oxygen vacancy after NH addition in the near-interface region of an all-amorphous SiO2-on-InGaZnO4 stack (model #2), 1.3 Å deep in a-InGaZnO4, measured from interface 2 | TASK (remark: one site in one model; the glass itself may hold the carrier; the passivant doesn't stay bonded at the defect; the defect moves or rebonds away from this site; includes a wider rearrangement of the stack; an unsure charge correction; the same calculation in HSE06 missed its lab check) | +6/+5 trap level above the valence band edge of amorphous InGaZnO4 0.76 eV
C on O's site with added H near the interface of amorphous Al2O3 on amorphous InGaZnO4, 3.5 Å into the amorphous InGaZnO4 from interface 2 | r²SCAN (remark: one site in one model; the glass itself may hold the carrier; the passivant doesn't stay bonded at the defect; includes a wider rearrangement of the stack; an unsure charge correction; the same calculation in HSE06 missed its lab check) | +7/+5 trap level above the valence band edge of amorphous InGaZnO4 1.50 eV